HfO2:Zr (P21/c monoclinic, Zr on 75% of cation sites) with the dopants filling neighbouring cation layers in turn, the layers normal to the b axis of the polar phase (fully relaxed Zr24Hf8O64 supercell) was studied in r²SCAN+rVV10, where its shortest edge of the pseudocubic cell equals 5.118 Å, its middle edge of the pseudocubic cell equals 5.220 Å and its longest edge of the pseudocubic cell equals 5.281 Å.
Within LDA, P21/c-phase Hf0.5Zr0.5O2 with 12.5% of cation sites Gd, 6.25% of cation sites Ge and 3.12% of O sites vacant to compensate charge (0 GPa, Hf13Zr13Gd4Ge2O62 quasirandom supercell, single configuration) (remark: not checked against measurements) is found to have a shortest edge of the pseudocubic cell of 5.122 Å, a middle edge of the pseudocubic cell of 5.168 Å and a longest edge of the pseudocubic cell of 5.225 Å.
Within r²SCAN+rVV10//rev-vdW-DF2, α-PtI4 (remark: not checked against measurements) is found to have a harmonic enthalpy of formation at 298 K (from solid Pt and I2 gas at 1 bar) of -0.474 eV/atom.
Within PBE0-D3(BJ), gaseous VCl3(SMe) is found to have a V-Cl distance (centre to ligand) of 2.143 Å, a V-S distance (centre to ligand) of 2.160 Å, an intrinsic atomic orbital charge on the central V of 1.08 e and a Bader charge on the central V of 1.78 e.
N on O's site next to N on O's site in Si2N2O (Cmc21) (charge +2, C1 but nearly Cs symmetry, atom: one of the defect's two N, with 1 N and 2 Si as neighbours) was studied in r²SCAN, where its on-site force constant (stiffest axis, with all other atoms held) equals 54.3 eV/Å², its on-site force constant (middle axis, with all other atoms held) equals 25.0 eV/Å² and its on-site force constant (softest axis, with all other atoms held) equals 11.7 eV/Å².
the reaction MoO2(NH3)Cl2* → MoO2Cl2* + NH3* on Mo/N-terminated β-Mo2N(001) was studied in harmonic transition-state theory on rev-vdW-DF2 (remark: this method missed its lab check on barriers), where its log10 of the forward rate constant in s⁻¹ (200 °C) equals 4.7, its log10 of the forward rate constant in s⁻¹ (300 °C) equals 6.3 and its log10 of the forward rate constant in s⁻¹ (400 °C) equals 7.5.
the gas-phase dissociation GeHMe2Cl⁻ → GeMe2Cl + H⁻ was studied in ωB97M-V//ωB97X-D3(BJ) (remark: not checked against measurements; the ion is at best metastable; a dipole-bound anion wouldn't show in this basis), where its dissociation energy at 0 K equals 2.57 eV.
Within LDA, o-ZrO2:Ge (Pca2₁, 6.25% of cations) with the dopants filling successive neighbouring cation planes stacked along [010] (fully relaxed Zr30Ge2O64 supercell) (remark: not checked against measurements) is found to have a lattice constant a of 5.219 Å, a lattice constant b of 5.009 Å and a lattice constant c of 5.026 Å.